First-principles data

When a S(N) center (site 1 of 2) in yttrium scandium nitride (YSc₂N₃) (space group C2/m) (1 of 15 replaced) is calculated with RPBE, the calculated HOMO-LUMO gap is 0.000 eV.